We ran r²SCAN+rVV10 on the reaction [C5H13O2Si]* + Ru(dmbd)(CO)3 → [C5H13O2Si]Ru(dmbd)(CO)2* + CO (Ru(dmbd)(CO)3 = tricarbonyl(2,3-dimethylbutadiene)ruthenium) at a full inhibitor layer of trimethoxy(propyl)silane (bound by Si(nPr)(OMe)3 + H* → SiC5H13O2* + CH4O; 2.8 per nm²), less one molecule per cell, on amorphous SiO2 with 4.1 OH per nm² (1.45 nm² cell) (remark: an unconfirmed saddle; one patch of a glass that a learned potential made; the slab has a lower form) and found that its reacting Ru-O distance at the transition state is 2.66 Å and its reacting Ru-C distance at the transition state is 2.60 Å.